1. magnesium sulfite in Pnma: r2SCAN ⟨q$_{Bader}$⟩(Mg) 1.78 e, ⟨q$_{Bader}$⟩(S) 2.60 e, ⟨q$_{Bader}$⟩(O) -1.46 e
2. OsSrLi$_3$N$_3$ in R-3: r2SCAN calculated band-gap energy 0.2 eV
3. V$_6$AgO$_{15}$ in Cm: r²SCAN+U volume 12 A^3/atom
4. AgZrVO5 in C2/c: r2SCAN energy separation ΔE to the next valence band 0.02 eV
5. Sr2PuRuO6 in P21/c: HSE06 calculated smallest direct gap 1.45 eV
6. YIn3Te4 in R-3m: r²SCAN+rVV10 reflectance at 450 nm 49 %, reflectance at 550 nm 43 %, reflectance at 633 nm 37 %, reflectance at 650 nm 36 %
7. Pd$_9$Ca$_2$Sr in R-3m: r2SCAN reflectance at 450 nm 52 %, reflectance at 550 nm 59 %, reflectance at 633 nm 61 %, reflectance at 650 nm 61 %
8. CeInSe2 in R-3m: r²SCAN+rVV10 hull distance 81 meV atom⁻¹, cohesion energy 4.56 eV per atom, ρ 5.61 g/cm^3
9. IrRb$_2$CsH$_6$ in Fm-3m: r2SCAN conduction-band density-of-states effective mass 2.2 m_e, electron effective density of states (Nc) at room temperature 8.3e+19 cm^-3, energy separation to the next conduction band 0.00 eV, energy separation ΔE to the next valence band 0.00 eV
10. Fe3(P2O7)2 in P1: r²SCAN+U average QTAIM atomic volume of Fe 9.3 Å3, average QTAIM atomic volume of P 2.8 Å3, average QTAIM atomic volume of O 15.7 Å3
11. CrPd3Au in C2/c: r2SCAN formation energy from the elements -0.1 eV per atom
12. Ni$_3$HfSc$_2$ in Cmmm: r2SCAN 3d orbital population per Sc atom (occupied states) 1.9, mean energy of the filled scandium 3d states measured from the Fermi level -2.20 eV, 5d orbital population per Hf atom (occupied states) 3.2, mean energy of the filled hafnium 5d states measured from the Fermi level -2.77 eV, 3d orbital population per Ni atom (occupied states) 8.8, mean energy of the filled nickel 3d states measured from the Fermi level -2.21 eV
13. Ca3Ce2UN6 in C2/m: r2SCAN spin polarisation at the Fermi level 100 %
14. Y$_6$SbP$_4$ in Cmcm: r2SCAN g(E$_F$) 0.36 per eV per atom
15. Al$_2$GaAg in C2/c: r2SCAN absorption cross section per unit volume of a small sphere in water from 400 to 700 nm 6.6 μm²/μm³, absorption cross section per unit volume of a small sphere in water from 700 to 1350 nm 1.6 μm²/μm³
16. WNa$_3$O$_4$F in Pnma: r²SCAN shifted to the HSE06 gap refractive index in the long-wavelength limit 1.64, high-frequency dielectric constant ε$_∞$ 2.68, refractive index at a wavelength of 589 nm 1.66, long-wavelength refractive-index anisotropy 0.003, optical anisotropy Δn (589 nm) 0.003, Abbe number 43